Computed values

## bare W(100) surface, one impact of a neutral 15 eV He atom, perpendicular impact on a slab at 0 K, lateral offsets of 1.87 Å from an uppermost W and 0.60 Å from W lying 1.5 Å below the top, depth positive below the highest host atom
r2SCAN molecular dynamics results
remark: one trajectory, not a mean
kinetic energy carried by the projectile 0.5 fs into the trajectory: 14.85 eV
kinetic energy carried by the projectile 2.9 fs into the trajectory: 14.67 eV
kinetic energy carried by the projectile 5.4 fs into the trajectory: 14.24 eV
kinetic energy carried by the projectile 7.9 fs into the trajectory: 13.34 eV
kinetic energy carried by the projectile 10.5 fs into the trajectory: 11.71 eV
kinetic energy carried by the projectile 13.4 fs into the trajectory: 8.23 eV

## bare Pt(111), one impact of a neutral 6.8 eV Xe atom, incident at 45° from the normal, on a line that passes 1.09 Å from Pt at the top and 1.00 Å from Pt at the top, slab at 0 K, depths below the host's highest atom, negative above it
r2SCAN molecular dynamics results
remark: one trajectory, not a mean
kinetic energy carried by the projectile 118.5 fs into the trajectory: 2.99 eV
kinetic energy carried by the projectile 142 fs into the trajectory: 3.03 eV
kinetic energy carried by the projectile 200 fs into the trajectory: 3.67 eV
kinetic energy carried by the projectile 227.9 fs into the trajectory: 3.72 eV
kinetic energy carried by the projectile 255.7 fs into the trajectory: 3.71 eV
kinetic energy carried by the projectile 311.6 fs into the trajectory: 3.64 eV

## graphite (0001), one impact of a neutral 42 eV Ar atom, incident along the normal, aimed at a point 0.1 Å from the highest C atom, on a line that passes 0.10 Å from C at the top and 1.36 Å from C at the top, slab at 0 K, depths below the host's highest atom, negative above it
r2SCAN molecular dynamics results
remark: one trajectory, not a mean
kinetic energy carried by the projectile 59 fs into the trajectory: 0.80 eV
kinetic energy carried by the projectile 74.6 fs into the trajectory: 7.57 eV
kinetic energy carried by the projectile 84.2 fs into the trajectory: 8.98 eV
kinetic energy carried by the projectile 94.1 fs into the trajectory: 9.10 eV

## clean monoclinic HfO<sub>2</sub>(-111) surface, one impact of a neutral 50 eV Ar atom, incident along the normal, aimed at a point 0.1 Å from the highest atom, which is O, on a line that passes 0.10 Å from O at the top and 1.82 Å from Hf 0.9 Å below the top, slab at 0 K, depths below the host's highest atom, negative above it
r2SCAN molecular dynamics results
remark: one trajectory, not a mean
kinetic energy carried by the projectile 0.8 fs into the trajectory: 50.00 eV
kinetic energy carried by the projectile 5 fs into the trajectory: 49.84 eV
kinetic energy carried by the projectile 9.2 fs into the trajectory: 48.04 eV
kinetic energy carried by the projectile 13.6 fs into the trajectory: 37.33 eV
kinetic energy carried by the projectile 19.2 fs into the trajectory: 17.44 eV
kinetic energy carried by the projectile 20.4 fs into the trajectory: 14.00 eV